{"formula": "O adatom on Ir(100)", "xc": "r2SCAN+rVV10", "nearest Ir neighbor distance at the minimum-energy binding site [Å]": 1.91, "had at the global-minimum site (zero at the clean surface's outermost atom) [Å]": 1.36, "Bader partial charge at the energetically preferred site [e]": -0.78, "adatom local spin magnetic moment, magnitude, by Hirshfeld analysis at the energetically most favorable site [μB]": 0.00}